Computed values

DFT (LDA) gives Pb₂Zn₃S₂Te₃ [R3m] a formation energy per atom of -0.29 eV/atom.
LAK predicts that NbW₂CN₂ [Amm2] (remark: doubtful: it includes the strain energy of another functional's geometry) has a formation energy per atom of -0.38 eV/atom.
DFT-PBEsol gives CdInGaTe4 [I-4] a mean atomic volume of 32.6 Å3/atom.
DFT-r2SCAN predicts that ScHfZr3 [Cm] has a lattice constant a of 10.12 Å, a cell length b of 4.508 Å, a c of 7.165 Å, a crystallographic density D_x of 7.111 g/cc, a mean nearest-neighbor separation of 3.181 Å and a conventional-cell β of 134.8 °.
DFT-HSE06 gives Rb₂CdGeS₄ [I4̄] an effective mass of electrons of 0.36 m₀.
DFT-r2SCAN predicts that HfV₄W intermetallic [F4̄3m] (lattice fixed to that of TiV₄W) has a mean density of states in a window of roughly ±0.2 eV centred on E_F of 1.425 states/eV per atom.
SCAN0 gives In₂PAs [R3m] ((0001)-plane biaxial strain: +3%) (remark: doubtful: the step to a band edge, which was taken from another method's bands, may not hold here) a theoretical energy gap of 0.97 eV.
DFT-r2SCAN predicts that Cd₃ZnSe₃Te [Cm] has a theoretical energy gap of 0.91 eV.
SevenNet-0 (machine-learned potential) gives YAg5Sb [P4/mmm] (remark: doubtful: it relaxed to a cell whose proportions differ from the given one's by over 8%) a mean atomic volume of 22.1 Å3/atom.
SOGGA predicts that Ru₅Ge (ruthenium germanide) [P2/m] has a mean atomic volume of 13.5 Å3/atom.
PET-OMAD-S (machine-learned potential) gives Sr₂AuAg intermetallic [P4/mmm] a bulk elastic modulus of 37 GPa.
DFT-HSE06 predicts that CsRbLi₂Zn₂O₄ [C222] has a theoretical energy gap of 4.03 eV.
DFT-PBEsol gives Ba₂N₂H [C2/c] a lowest Γ-point phonon frequency excluding acoustic modes (imaginary reported as negative) of 64.99 cm⁻¹.
DFT-HSE06 predicts that Cs₂GeSeTe [P2₁/m] has a theoretical energy gap of 1.28 eV.
DFT-r2SCAN predicts that AlBAs₂ [P4̄m2] ((001)-plane biaxial strain: +1%) has a relative change in the (001) interplanar spacing of -0.625 %.
DFT-r2SCAN predicts that Mg₃PCl₃ [Pm3̄m] has a theoretical energy gap of 2.93 eV.
GW (G0W0 from r2SCAN) predicts that InGaAl₂N₄ (indium gallium aluminum nitride) [I4̄2m] has a theoretical energy gap of 3.31 eV.
DFT-r2SCAN gives LaYSb2B2N2 [P4mm] a crystallographic density D_x of 5.653 g/cc, a mean nearest-neighbor separation of 1.979 Å, a lattice constant a of 4.197 Å, a c of 8.688 Å and an average of the 4 shortest interatomic distances from the Sb site of 2.968 Å.
DFT-r2SCAN gives MgSiSe₃ [R3̄] a lowest Γ-point phonon frequency excluding acoustic modes (imaginary reported as negative) of 106.7 cm⁻¹, a relative permittivity ε_r (electronic contribution, averaged over directions) of 8.543 and a static refractive index n(0) averaged over directions of 2.923.
DFT-HSE06 gives Mn₂GaGe (manganese gallium germanide) [Fm3̄m] a mean atomic volume of 17.2 Å3/atom.
PET-MAD-S 1.6+D3(BJ) (machine-learned potential) gives FrLiCdTeSe [C2221] a modulus of rigidity (Hill average) of 14.53 GPa, an aggregate Young's modulus Y (VRH) of 36.10 GPa, a Hill-averaged Poisson ratio of 0.242, a polycrystalline longitudinal elastic wave velocity v_l of 2.728 km/s, an aggregate shear-wave velocity V_S of 1.591 km/s and a Debye temperature derived from elastic moduli of 165.9 K.
SCAN+rVV10 gives SiS₂ (silicon disulfide) [Pna2₁] ((001)-plane biaxial strain: +1.5%) a strain-induced change in total energy of 2.154 meV atom⁻¹ and an avg. in-plane stress (+ = tension) of 1.242 GPa.
DFT-PBEsol gives Mg₃Cd₃HfO₈ (magnesium cadmium hafnium oxide) [C2/m] an aggregate shear-wave velocity V_S of 2.877 km/s and a Debye temperature derived from elastic moduli of 415.8 K.
MACE-MPA-0 (machine-learned potential) predicts that TiPtPd intermetallic [P4/nmm] has a formation energy per atom of -0.76 eV/atom.
DFT-r2SCAN predicts that Zn4SeTe3 [R3m] has a mean atomic volume of 27.1 Å3/atom.
DFT-r2SCAN gives ZnLuGaSe₂STe [P1] (remark: without LO-TO splitting) a maximum zone-center phonon frequency (no LO-TO splitting) of 322 cm⁻¹.
B3LYP gives Pb₂ZnO₂I₂ [C2/m] (lattice fixed to that of Pb₂CdO₂I₂) a theoretical energy gap of 3.56 eV.
DFT-HSE06 predicts that LaCu₂Ni₃ intermetallic [P6/mmm] (remark: without LO-TO splitting) has a maximum zone-center phonon frequency (no LO-TO splitting) of 281 cm⁻¹.
DFT (LDA) gives Ru₄NiPt₃P₄ (ruthenium nickel platinum phosphide) [P4̄3m] (remark: doubtful: it includes the strain energy of another functional's geometry) a formation energy per atom of -0.50 eV/atom.
r2SCAN+D3(BJ) gives vacancy-ordered double perovskite Rb2SnCl6 [Fm-3m] (+1% uniaxial strain along [001]) a static dielectric constant κ of 6.0.
DFT-r2SCAN predicts that TaNbAu intermetallic [P4/nmm] has a formation energy per atom of -0.13 eV/atom.
DFT-r2SCAN gives MnGeF₆ [P1̄] an effective mass of electrons of 0.60 m₀.